[HISS] Sb on Si's site with added H near the interface of nitrided SiO2 on the polar faces of 4H-SiC, d = 3.1 Å into 4H-SiC, interface 1, 4H-SiC (0001) (Si face)/nitrided SiO2 (remark: one site in one model; its depth differs with its charge; the same calculation in HSE06 missed its lab check): Fermi level above the 4H-SiC VBM at which charge states +2 and 0 have equal formation energy = 1.49 eV